DFT results

compound & symmetry & system & functional & remark & result & expt. \\
\hline
ZrTi$_3$Fe$_2$As$_3$ & Amm2 & - & r2SCAN & - & magnetic moment per atom 0.46 μ_B/atom & - \\
AgCu$_4$Al$_2$ & I4/mmm & - & PBEsol & - & mean density of states in a window of roughly ±0.2 eV centred on E$_F$ 0.261 states/eV per atom; modulus of rigidity (Hill average) 46.12 GPa; polycrystalline Young's modulus (Hill) 124.8 GPa; elastic stiffness constant C$_{11}$ 155.0 GPa; elastic stiffness constant C$_{12}$ 134.1 GPa; elastic stiffness constant C$_{13}$ 129.8 GPa & - \\
CoAg$_2$Cu$_3$(10$\bar{1}$0) & P$\bar{3}$m1 & film 9.2 angstroms in thickness & HSE06 & doubtful: the cells may be in different spin or electronic states, so their differences needn't come from the stated change & magnetic moment per atom 0.34 μ_B/atom & - \\
Ca4Y7PbO16 & Cm & close pair & SevenNet-l3i5+D3(BJ) (machine-learned potential) & - & pair association energy (negative favors association) -0.268 eV & - \\
Ba$_2$AuSn$_3$ & Fmmm & antimony dopant on a tin site (site 1 of 2), 1 of 12 replaced & r2SCAN & - & mean density of states in a window of roughly ±0.4 eV centred on E$_F$ 0.342 states/eV per atom & - \\
BaIn$_2$Ga & Amm2 & - & PET-OMAD-S (machine-learned potential) & - & formation energy -0.38 eV atom⁻¹ & - \\
LiCl(10$\bar{1}$0) & P6$_3$/mmc & film 12.3 angstroms in thickness & HSE06 & - & calculated lowest direct band-gap energy E$_{dir}$ 6.964 eV & bulk LiCl (rock-salt, Fm-3m): band gap = 9.5 eV (approximate) \\
SnGe$_3$S$_4$Se$_4$ & P222 & - & rVV10 & - & average electron effective mass 0.48 m_e & - \\
YFe$_4$Sn$_6$(001) & I$\bar{4}$2m & film 9.4 angstroms in thickness & HSE06 & - & magnetic moment per atom 1.00 μ_B/atom & - \\
Ca$_2$CdO$_3$(001) & Immm & film 15.0 angstroms in thickness & LDA & - & calculated lowest direct band-gap energy E$_{dir}$ 1.492 eV & - \\
BaZnGe$_3$ & I4mm & gold dopant on a zinc site, 1 of 5 replaced & r2SCAN & - & mean density of states in a window of roughly ±0.4 eV centred on E$_F$ 0.291 states/eV per atom & - \\
La$_8$P$_3$NTe$_4$ & R$\bar{3}$m & - & TM & - & mean density of states in a window of roughly ±0.4 eV centred on E$_F$ 0.402 states/eV per atom & - \\